Simulation summary

bare C54-TiSi2(001), surface Ti atom (bonded to 2 H and 8 Si, and to C of the adsorbate; level with the adsorbate-free surface's top heavy atom) beside reacted Sn(NMe2)4 (split into C2H6NSn (on Si and Ti), 2 × C2H6N (on Ti) and C2H6N (on Si)), coverage 0.64 per nm² | r2SCAN ΔSCF on r2SCAN+rVV10 geometries (remark: its lab check passed, but had no case like this; the thin slab distorts; the surface is metastable, as it has a lower form; other products may be lower) | Ti 2p3/2 CLS relative to the substrate component 0.50 eV | initial-state contribution to the substrate-referenced titanium 2p3/2 binding-energy shift 0.86 eV | final-state contribution to the Ti 2p3/2 core-level shift relative to the substrate peak -0.36 eV
clean TiN(100) slab, surface Ti atom (bonded to 5 N, and to O of the adsorbate; 0.1 Å below the adsorbate-free surface's top heavy atom) beside intact adsorbed iPrOH, coverage 0.86 per nm² | RPBE ΔSCF on r2SCAN+rVV10 geometries (remark: its lab check passed, but had no case like this) | Ti 2p3/2 CLS relative to the substrate component 0.13 eV